Computed values

V5MnSi2 in No. 115, uniaxially strained by +1.5% along [001], zero transverse strain
functional: r²SCAN
mean distance to the nearest neighbour: 2.385 Å
shortest distance from Mn to its first shell of neighbours: 2.352 Å
longest distance from Mn to its first shell of neighbours: 2.835 Å

Ag5F4I in No. 87, biaxially strained by +2.25% in the (001) plane, cell otherwise fixed
functional: HSE
mean distance to the nearest neighbour: 2.383 Å
shortest distance from I to its first shell of neighbours: 2.748 Å
longest distance from I to its first shell of neighbours: 2.869 Å

Ta2MoS5Se in No. 8, +1.5% [100]/[010] shear strain
functional: r²SCAN+D3(BJ)
mean distance to the nearest neighbour: 2.441 Å
shortest distance from Ta to its first shell of neighbours: 2.440 Å
longest distance from Ta to its first shell of neighbours: 2.592 Å

monoclinic Y2O3 in No. 12, biaxially strained by +4.5% in the (010) plane, cell otherwise fixed
functional: r²SCAN
mean distance to the nearest neighbour: 2.283 Å
shortest distance from Y to its first shell of neighbours: 2.248 Å
longest distance from Y to its first shell of neighbours: 2.865 Å

FeB-type ZrGe, biaxially strained by -2.25% in the (001) plane, cell otherwise fixed
functional: r²SCAN
mean distance to the nearest neighbour: 2.655 Å
shortest distance from Ge to its first shell of neighbours: 2.592 Å
longest distance from Ge to its first shell of neighbours: 3.002 Å

PdAgCuO4 in Imma, +1% biaxial strain in the (001) plane, other dimensions held
functional: r²SCAN
mean distance to the nearest neighbour: 2.001 Å
shortest distance from Cu to its first shell of neighbours: 1.921 Å
longest distance from Cu to its first shell of neighbours: 1.921 Å

Tl2MnSnTe4 in I-42m, +2% biaxial strain in the (001) plane, other dimensions held
functional: r²SCAN
mean distance to the nearest neighbour: 2.982 Å
shortest distance from Mn to its first shell of neighbours: 2.790 Å
longest distance from Mn to its first shell of neighbours: 2.790 Å

Al4N2AsSb in No. 25, biaxially strained by +2% in the (100) plane, cell otherwise fixed
functional: r²SCAN
remark: doubtful: the k-mesh, or the interpolation on it, may be too coarse
mean distance to the nearest neighbour: 2.112 Å
shortest distance from Sb to its first shell of neighbours: 2.635 Å
longest distance from Sb to its first shell of neighbours: 2.785 Å

K2AgCl in No. 63, +2.25% [001]/[100] shear strain
functional: r²SCAN
mean distance to the nearest neighbour: 3.026 Å
shortest distance from Cl to its first shell of neighbours: 3.100 Å
longest distance from Cl to its first shell of neighbours: 3.276 Å

PbInAsSe in No. 160, in the CdInAsSe lattice
functional: r²SCAN
mean distance to the nearest neighbour: 2.603 Å
mean distance from the Pb site to its 4 nearest neighbours: 2.774 Å

Sb2SSeTe in C2/m, -3% biaxial strain in the (100) plane, other dimensions held
functional: rev-vdW-DF2
mean distance to the nearest neighbour: 2.828 Å
shortest distance from Te to its first shell of neighbours: 2.944 Å
longest distance from Te to its first shell of neighbours: 2.966 Å

Fe3Sn in P63/mmc, spins 120° order
functional: GGA-PBEsol
mean distance to the nearest neighbour: 2.498 Å

WTi2Al3 in No. 38, uniaxially strained by +2.4% along [001], zero transverse strain
functional: r²SCAN
mean distance to the nearest neighbour: 2.752 Å
shortest distance from W to its first shell of neighbours: 2.752 Å
longest distance from W to its first shell of neighbours: 2.925 Å

CaLa2Ni4Ga2 in No. 12, +2.25% [001]/[010] shear strain
functional: r²SCAN
mean distance to the nearest neighbour: 2.565 Å
shortest distance from Ga to its first shell of neighbours: 2.367 Å
longest distance from Ga to its first shell of neighbours: 2.545 Å

VPtS4 in No. 8, magnetic ordering: UUD
functional: rev-vdW-DF2
mean distance to the nearest neighbour: 2.332 Å

GaAl5SbAs5 in No. 25, +3% [100]/[010] shear strain
functional: HSE
mean distance to the nearest neighbour: 2.482 Å
shortest distance from Al to its first shell of neighbours: 2.468 Å
longest distance from Al to its first shell of neighbours: 2.611 Å

zhangpeishanite (BaFCl), in the BaFBr lattice
functional: GGA-PBEsol
mean distance to the nearest neighbour: 2.899 Å
mean distance from the Cl site to its 9 nearest neighbours: 3.379 Å

Sc4Co2NiZn in No. 166, uniaxially strained by +4.5% along [1-100], zero transverse strain
functional: r²SCAN
mean distance to the nearest neighbour: 2.695 Å
shortest distance from Ni to its first shell of neighbours: 2.680 Å
longest distance from Ni to its first shell of neighbours: 2.834 Å

Pb2MnO3 in No. 164, in the Ba2MnO3 lattice
functional: r²SCAN
mean distance to the nearest neighbour: 2.537 Å
mean distance from the Pb site to its 6 nearest neighbours: 2.676 Å

SnGe2S4Te2 in No. 8, in the Ti2SnS4Te2 lattice
functional: r²SCAN+rVV10
mean distance to the nearest neighbour: 2.522 Å
mean distance from the Ge site to its first shell of neighbours: 2.559 Å

ordered Pb3Cd2Se2Te0.5S2.5 in No. 6, uniaxially strained by -4.5% along [100], zero transverse strain
functional: HSE
mean distance to the nearest neighbour: 2.840 Å
shortest distance from Cd to its first shell of neighbours: 2.619 Å
longest distance from Cd to its first shell of neighbours: 2.969 Å

Mn3Si in No. 225, biaxially strained by +1% in the (001) plane, cell otherwise fixed
functional: GGA-PBEsol
remark: doubtful
mean distance to the nearest neighbour: 2.426 Å
shortest distance from Si to its first shell of neighbours: 2.426 Å
longest distance from Si to its first shell of neighbours: 2.426 Å

Mn7NiN2 in No. 123, in the Mn7PdN2 lattice
functional: GGA-PBEsol
remark: doubtful
mean distance to the nearest neighbour: 2.022 Å
mean distance from the Ni site to its 12 nearest neighbours: 2.733 Å

BaSrAgBi in No. 216, biaxially strained by +2% in the (111) plane, cell otherwise fixed
functional: r²SCAN
mean distance to the nearest neighbour: 3.555 Å
shortest distance from Sr to its first shell of neighbours: 3.540 Å
longest distance from Sr to its first shell of neighbours: 3.637 Å

Mn2CoS2O4 in No. 8, uniaxially strained by +1.6% along [010], zero transverse strain
functional: r²SCAN+rVV10
mean distance to the nearest neighbour: 1.978 Å
shortest distance from Co to its first shell of neighbours: 1.888 Å
longest distance from Co to its first shell of neighbours: 1.907 Å

Hf2Rh3 in No. 71, in the V2Rh3 lattice
functional: GGA-PBEsol
mean distance to the nearest neighbour: 2.602 Å
mean distance from the Hf site to its 12 nearest neighbours: 2.670 Å

SnO2 in No. 12, in the PbO2 lattice
functional: r²SCAN
mean distance to the nearest neighbour: 2.123 Å
mean distance from the Sn site to its 6 nearest neighbours: 2.162 Å

Cu3Te2 in No. 63, in the Pd3Te2 lattice
functional: r²SCAN
mean distance to the nearest neighbour: 2.645 Å
mean distance from the Cu site to its first shell of neighbours: 2.905 Å

ordered ZnGeAs0.5PSb0.5 in No. 1, in the Zn2Sn2AsP2Sb lattice
functional: r²SCAN
mean distance to the nearest neighbour: 2.489 Å
mean distance from the Ge site to its 4 nearest neighbours: 2.533 Å

HfTiV2N4 in Pmm2, +1.6% uniaxial strain along [001], other dimensions held
functional: r²SCAN
mean distance to the nearest neighbour: 2.088 Å
shortest distance from Ti to its first shell of neighbours: 2.067 Å
longest distance from Ti to its first shell of neighbours: 2.223 Å

Lu2ScAuO6 in No. 2, in the Lu2ScCuO6 lattice
functional: r²SCAN
mean distance to the nearest neighbour: 2.048 Å
mean distance from the Au site to its 4 nearest neighbours: 1.972 Å

V2CSb in P63/mmc, on the lattice of Ti2CSb
functional: r²SCAN
mean distance to the nearest neighbour: 2.316 Å
mean distance from the V site to its 3 nearest neighbours: 2.083 Å